Simulation summary

According to r2SCAN, neodymium magnesium titanate (P2_1/m, no. 11) has a shear modulus of 92 GPa and a Young's modulus of 232 GPa.
According to r2SCAN, Cu2GaAl2 (P-3m1, no. 164) has a shear modulus of 42 GPa and a Young's modulus of 112 GPa.
According to r2SCAN, LiDySe2 (R-3m, no. 166) has a shear modulus of 27 GPa and a Young's modulus of 68 GPa.
At the r2SCAN level, potassium stannate (Pnma, no. 62) shows a shear modulus of 24 GPa and a Young's modulus of 64 GPa.
At the r2SCAN level, cesium auride (Fm-3m, no. 225) shows a shear modulus of 4 GPa and a Young's modulus of 11 GPa.
At the r2SCAN level, MoB2P4 (P6_3mc, no. 186) shows a shear modulus of 132 GPa and a Young's modulus of 311 GPa.
According to r2SCAN, AcB4O6N (Pmn2_1, no. 31) has a shear modulus of 135 GPa and a Young's modulus of 325 GPa.
At the r2SCAN level, BaY2MgO5 (Immm) shows a shear modulus of 81 GPa and a Young's modulus of 203 GPa.
At the PBE in a virtual crystal level, unstrained W–20Mo–10Re shows a shear modulus of 150 GPa, a tetragonal shear modulus C′ of 159 GPa and a Peierls stress of 1.25 GPa.
At the r2SCAN level, BaSm2MgO5 (P4/mbm, no. 127) shows a shear modulus of 68.9 GPa and a Young's modulus of 175 GPa.
According to r2SCAN, TaMnFeSi (F-43m) has a shear modulus of 155 GPa and a Young's modulus of 390 GPa.
According to r2SCAN, DyCoSi3 (I4mm, no. 107) has a shear modulus of 78 GPa and a Young's modulus of 197 GPa.
At the r2SCAN level, LiAlSi2N4 (I-4, no. 82) shows a shear modulus of 134 GPa and a Young's modulus of 329 GPa.
According to r2SCAN, RhOF (P2_1/c, no. 14) has a shear modulus of 60 GPa and a Young's modulus of 161 GPa.
At the r2SCAN level, ZnAl2Ir2O7 (R3m, no. 160) shows a shear modulus of 93 GPa and a Young's modulus of 247 GPa.
According to r2SCAN, cubic CsPbF3 (Pm-3m) has a shear modulus of 18 GPa and a Young's modulus of 48 GPa.
According to r2SCAN, Na2SnO3 (C2/c) has a shear modulus of 62 GPa and a Young's modulus of 152 GPa.
According to r2SCAN, La3CuGaS7 (P6_3, no. 173) has a shear modulus of 29 GPa and a Young's modulus of 75 GPa.
At the r2SCAN level, tetragonal magnesium fluoride shows a shear modulus of 55 GPa and a Young's modulus of 141 GPa. In the lab, it shows a shear modulus of 54.5 GPa (polycrystal) and a Young's modulus of 138 GPa (298 K).
At the r2SCAN level, DyBi3O6 (R-3, no. 148) shows a shear modulus of 33 GPa and a Young's modulus of 83 GPa.
At the r2SCAN level, hexagonal yttrium oxysulfide shows a shear modulus of 70.6 GPa and a Young's modulus of 179 GPa.
At the r2SCAN level, Nd2O2Se (I4/mmm) shows a shear modulus of 29 GPa and a Young's modulus of 77 GPa.
According to r2SCAN, LiTaN2 (I4_1/amd, no. 141) has a shear modulus of 134 GPa and a Young's modulus of 331 GPa.
According to r2SCAN, ThSi2N2 (P-3m1, no. 164) has a shear modulus of 73 GPa and a Young's modulus of 187 GPa.
According to r2SCAN, Ni2GaSb2 (P-3m1, no. 164) has a shear modulus of 14 GPa and a Young's modulus of 38 GPa.
At the r2SCAN level, Sc2ZrTiN4 (I4/mmm) shows a shear modulus of 181 GPa and a Young's modulus of 436 GPa.
At the r2SCAN level, Zn4P6N12S (I-43m, no. 217) shows a shear modulus of 87 GPa and a Young's modulus of 223 GPa.
At the r2SCAN level, ZrGa (I41/amd) shows a shear modulus of 83 GPa and a Young's modulus of 203 GPa.
According to r2SCAN, Si53Se (F-43m, no. 216) has a shear modulus of 54 GPa and a Young's modulus of 135 GPa.
According to r2SCAN, ZrGaSb (P4/nmm, no. 129) has a shear modulus of 43 GPa and a Young's modulus of 112 GPa.
According to r2SCAN, MgZr2N3 (Immm, no. 71) has a shear modulus of 162 GPa and a Young's modulus of 392 GPa.
According to r2SCAN, Ti2Fe3OsSi2 (R3m, no. 160) has a shear modulus of 158 GPa and a Young's modulus of 394 GPa.